Calculated properties

| Crystal | Space group | Case | Theory | Remark | Formation energy E_f [eV] |
|---|---|---|---|---|---|
| CdZn3S4 | P3m1 | neutral Cd vacancy, 32-atom cell, from the pure elements | DFT-PBEsol | - | 3.35 |
| Ga2Al2N3P | Pmm2, orthorhombic | neutral Al vacancy defect (next to 2 N), 32-atom simulation cell, with respect to the elemental phases | DFT (LDA) | - | 3.13 |
| HfTaC2 | R-3m | neutral Hf vacancy, 28-atom cell, from the pure elements | DFT-PBE | - | 5.91 |
| Hf3S5Se | P3m1, trigonal | neutral Hf vacancy defect (site 2 of 3), 36-atom simulation cell, with respect to the elemental phases | DFT (LDA) | doubtful: it includes the strain energy of another functional's geometry | 9.34 |
| TaNbCN | R3m, rhombohedral | neutral antisite C on the N sublattice, 28-atom simulation cell, with respect to the elemental phases | PET-MAD-S 1.6 (machine-learned potential) | - | 1.05 |
| AlBSb2 | R3m | neutral Al vacancy, 28-atom cell, from the pure elements | PET-OMAD-S (machine-learned potential) | - | 0.70 |
| rock-salt BaTe | Fm-3m | neutral H interstitial, 32-atom cell, Te-rich | DFT (r2SCAN) | doubtful: it includes the strain energy of another functional's geometry | 1.71 |
| Ge3Si3N8 | Imm2 | neutral Ge vacancy (4-fold site), 28-atom cell, from the pure elements | SevenNet-0+D3(BJ) (machine-learned potential) | - | 7.11 |
| WMoSeTe3 | P3m1, trigonal | neutral antisite Mo on the W sublattice, 24-atom simulation cell, with respect to the elemental phases | DFT-PBE | doubtful: it includes the strain energy of another functional's geometry | -0.45 |
| WSiC2 | P63mc, hexagonal | neutral W vacancy defect, 32-atom simulation cell, with respect to the elemental phases | DFT-PBEsol | - | 2.67 |
| Si4GeC3 | P-43m, cubic | neutral antisite Si on the Ge sublattice, 32-atom simulation cell, with respect to the elemental phases | PET-OMAD-S (machine-learned potential) | - | -0.27 |
| YScGaN3 (yttrium scandium gallium nitride) | P3m1, trigonal | neutral N vacancy defect (next to 3 Ga and 3 Y), -3% biaxial (0001) strain, 24-atom supercell, elemental reference states | WC | doubtful: it includes the strain energy of another functional's geometry | 2.88 |
| GaAs (gallium arsenide) | Cmc21, orthorhombic | neutral Ga vacancy defect, biaxially strained by +1% in the (10-10) plane, supercell of 32 atoms, arsenic-rich | DFT (r2SCAN) | doubtful: it includes the strain energy of another functional's geometry | 2.90 |
| WMoSe3Te | P3m1, trigonal | neutral antisite Se on the Te sublattice, 24-atom simulation cell, with respect to the elemental phases | DFT (LDA) | doubtful: it includes the strain energy of another functional's geometry | -0.79 |
| Si4Ge3C | P-43m, cubic | neutral O at an interstitial site, 32-atom simulation cell, with respect to the elemental phases | DFT-PBE | - | -1.83 |
| ordered In0.625Al0.375N | Cm, monoclinic | neutral In vacancy defect (site 3 of 5), 32-atom simulation cell, with respect to the elemental phases | PET-OMat-S (machine-learned potential) | - | 5.72 |
| In2Ga3AlN6 | P3m1 | neutral In vacancy (site 1 of 2), 36-atom cell, from the pure elements | DFT (r2SCAN) | - | 5.83 |
| ordered Cd0.5Zn0.5Te | R3m, rhombohedral | neutral antisite Cd on the Te sublattice (next to 1 Cd and 3 Zn), 28-atom simulation cell, with respect to the elemental phases | PET-OMat-S (machine-learned potential) | - | 2.86 |
| intermetallic Cu3Al | P4/mmm, tetragonal | neutral antisite Cu on the Al sublattice, 32-site supercell, μ_Cu at the Cu-rich limit | PET-OMat-S (machine-learned potential) | - | -0.04 |
| Ga2Al2GeO8 | C2/m, monoclinic | neutral native Ge interstitial, 26-atom simulation cell, with respect to the elemental phases | r2SCAN+D3(BJ)-ATM | doubtful: it includes the strain energy of another functional's geometry | 5.10 |
| α-Si3N4 | P31c, trigonal | neutral N vacancy defect (site 4 of 4), 28-site supercell, μ_Si at the Si-rich limit | DFT-PBE | doubtful: it includes the strain energy of another functional's geometry | 3.77 |
| Li2Mg | Cmcm | neutral Li-on-Mg antisite, 36-atom cell, Li-rich | PBE+D3(BJ) | doubtful: it includes the strain energy of another functional's geometry | 0.02 |
| Li2TaNbO6 | R3 | neutral Li vacancy (site 1 of 2), 40-atom cell, from the pure elements | DFT-PBEsol | - | 5.63 |
| WRuSi (tungsten ruthenium silicide) | P31m, trigonal | neutral antisite W on the Si sublattice (3-fold site), 27-atom simulation cell, with respect to the elemental phases | DFT (r2SCAN) | - | 2.21 |
| TiTaNbC3 (titanium tantalum niobium carbide) | I4mm, tetragonal | neutral Ti vacancy defect, 30-atom simulation cell, with respect to the elemental phases | DFT (LDA) | - | 6.50 |
| pyrargyrite Ag3SbS3 | - | neutral antisite Ag on the Sb sublattice, 28-atom simulation cell, with respect to the elemental phases | PBEsol+D3(BJ) | doubtful: it includes the strain energy of another functional's geometry | 1.92 |
| ordered Mg0.5Zn0.5O | P3m1, trigonal | neutral O vacancy defect (next to 1 Mg and 3 Zn), 32-atom simulation cell, with respect to the elemental phases | SevenNet-l3i5 (machine-learned potential) | - | 4.72 |
| Y2TaNbO8 (yttrium tantalum niobium oxide) | C2, monoclinic | neutral antisite Nb on the Y sublattice (site 2 of 2), 24-atom simulation cell, with respect to the elemental phases | DFT-PBE | - | 5.48 |
| Zr2S3Te | P3m1 | neutral Zr vacancy (3-fold site), 24-atom cell, from the pure elements | PET-OMAD-S (machine-learned potential) | doubtful: it includes the strain energy of another functional's geometry | 4.67 |
| FeCo2NiB2 (iron cobalt nickel boride) | Cm, monoclinic | neutral antisite Co on the Ni sublattice, 36-atom simulation cell, with respect to the elemental phases | PET-OMat-S (machine-learned potential) | - | -0.11 |
| BaBe3O4 (barium beryllium oxide) | P-62c, hexagonal | neutral Be vacancy defect (4-fold site), 64-atom simulation cell, with respect to the elemental phases | DFT-PBE | - | 7.93 |
| VNb2TaO8 (vanadium niobium tantalum oxide) | Cmm2, orthorhombic | neutral O vacancy defect (site 2 of 4), 24-atom simulation cell, with respect to the elemental phases | WC | doubtful: it includes the strain energy of another functional's geometry | 6.49 |